Simulation summary

We ran r2SCAN+rVV10 on Cl diffusion along the coincidence interface of Ir(111) with two sheets of graphene (matched at 13:16 surface cells, rotated by 13.9°, graphene strained by -0.5% and -0.5%) (remark: the same calculation in r2SCAN missed its lab check; an idealized interface) and found that its migration barrier of the pair of substitutional Cl and a vacancy on Ir sites (along [-101]) is 2.12 eV, its migration barrier of the pair of substitutional Cl and a vacancy on Ir sites (along [1-21]) is 2.12 eV, its migration barrier of the Cl interstitial or interstitialcy (along [-101]) is 0.65 eV and its migration barrier of the Cl interstitial or interstitialcy (along [1-21]) is 0.65 eV.